DFT results

Calculations on Mn₂Nb (P6₃/mmc) with vdW-DF2 yield a spin magnetic moment μS on the niobium atom of 0.03 μB and a spin magnetic moment μS on the manganese atom of 1.09 μB.